Simulation summary

We ran r2SCAN+rVV10 on the etch step (*Ge)2Ge(OH)2 + H2O(g) + H2O(g) → (*Ge)Ge(OH)3 + *GeH + H2O(g) (H2O breaking the Ge-Ge back bond, with a second H2O as the proton's relay; once the site has reacted with 1 H2O) on Si<sub>0.5</sub>Ge<sub>0.5</sub>(100)-2×1 capped with one H per dimer atom (surface unit cell of 1.22 nm²) (remark: one random arrangement of the alloy) and found that its r(Ge-O) at the TS, bond formed is 1.84 angstrom, its r(O-H) at the TS, bond formed is 1.04 angstrom, its r(Ge-H) at the TS, bond formed is 1.83 angstrom, its O-H distance at the transition state, a bond that the reaction breaks, shorter of two is 1.22 angstrom, its O-H distance at the transition state, a bond that the reaction breaks, longer of two is 1.46 angstrom and its Ge-Ge distance at the transition state, a bond that the reaction breaks is 3.77 angstrom.